When a neutral Mg-on-Al antisite in MgY2AlN (P4/mmm) (40-atom cell) is calculated with GGA-PBEsol, the average DOS within approximately ±0.4 eV of the Fermi level is 0.336 states/eV per atom.

When La2Ag2Al3 (C2/m) is calculated with TM, the average DOS within approximately ±0.4 eV of the Fermi level is 0.642 states/eV per atom.